compound  space group  case  theory  remark  result
tantalum hemicarbide  P-3m1, No. 164  Fe substitutional on Ta  RPBE on r²SCAN geometries  not checked against measurements  solution energy (against bulk Fe and bulk Ta) 2.21 eV
Ti2AlN  P6_3/mmc, No. 194  Sn at an interstitial site  RPBE on r²SCAN geometries  not checked against measurements; it pushes an atom of Al off its site  solution energy (against bulk Sn) 2.25 eV
Ni2Si  Pnma  Os on Ni's site, the lowest of the inequivalent sites, rich limits set by the pure elements or spontaneous vacancies, ignoring other compounds  optB86b-vdW on r²SCAN geometries  not checked against measurements  solution energy (Ni-rich, Os from bulk Os) 0.75 eV; solution energy (Si-rich, Os from bulk Os) -0.05 eV
Nb  Im-3m  Cl trapped at a vacancy, Cl next to 5 Nb, including the vacancy's formation, Cl taken from HCl with release of H2  PBEsol on rescaled r²SCAN geometries  not checked against measurements  solution energy (without zero-point energy) 1.83 eV; solution energy (with zero-point energy from r2SCAN) 1.82 eV
hafnium diboride  P6/mmm, No. 191  Cr substitutional on Hf  PBEsol on r²SCAN geometries  not checked against measurements; may not be converged with the cell's size  solution energy (against bulk Cr and bulk Hf) 3.42 eV
TiSi2  Cmcm  Ir on Si's site, the lowest of the inequivalent sites, rich limits set by the pure elements or spontaneous vacancies, ignoring other compounds  r2SCAN  not checked against measurements  solution energy (Ti-rich, Ir from bulk Ir) -1.31 eV; solution energy (Si-rich, Ir from bulk Ir) -0.60 eV
ZrN  Fm-3m  interstitial Cr  r2SCAN  not checked against measurements  solution energy (against bulk Cr) 7.78 eV
titanium aluminide  P4/mmm, No. 123  one Br atom captured by the Ti monovacancy, Br next to 4 Ti and 8 Al, including the vacancy's formation, Br taken from HBr with release of H2, removed Ti referred to the pure element  r²SCAN+rVV10 on rescaled r²SCAN geometries  not checked against measurements; run without spin, though r2SCAN would give the crystal moments  solution energy (without zero-point energy) 2.65 eV; solution energy (with zero-point energy from r2SCAN) 2.64 eV
AuAl2  Fm-3m  Mg on Al's site  PBEsol on r²SCAN geometries  not checked against measurements  solution energy (against bulk Mg and bulk Al) 0.07 eV
dititanium nitride  P4_2/mnm, No. 136  Bi substitutional on Ti  RPBE on r²SCAN geometries  not checked against measurements  solution energy (against bulk Bi and bulk Ti) 5.27 eV
NiSi2  Fm-3m  Cd on Si's site  RPBE on r²SCAN geometries  not checked against measurements  solution energy (against bulk Cd and bulk Si) 0.82 eV
interstitial Pd in a-SiN:H with 20 at.% H  -  charge -1, Fermi level at mid-gap, mean over cells' lowest sites  PBEsol on r²SCAN geometries  not checked against measurements; the glass is a bond-switching model; the guest binds to a flaw of the glass in some cells  solution energy (against bulk Pd) 1.90 eV; solution energy (against a free Pd atom) -2.54 eV